## Sr2Cu2CdO2S2 in I4/mmm
PBEsol results
formation enthalpy: -1.35 eV/atom

## HfTa₃Cr₈ in P4̄m2, No. 115
LDA results
remark: doubtful: it includes the strain energy of another functional's geometry
formation enthalpy: -0.09 eV/atom

## KLaTi₂O₆ in C2/m, No. 12
r2SCAN results
formation enthalpy: -3.25 eV/atom

## CdHf3N4 in Pm-3m
LDA results
formation enthalpy: -1.79 eV/atom